Computed values

Formula, Symmetry, Case, Theory, Remark, Mean density of states in a window of roughly ±0.4 eV centred on E_F [states/eV per atom]
LaYSbBi, R3m, "Zr_La defect, 25% Zr", LDA, -, 0.318
AlTi₂C MAX phase, -, "Cl_C defect, 1 in 8", r2SCAN+SOC, -, 0.432
HfPdTe4, P-3m1, -, HSE06, doubtful, 0.238
Y2HfN3, P-3m1, "neutral Y-on-Hf antisite, 24-atom cell", r²SCAN, -, 0.146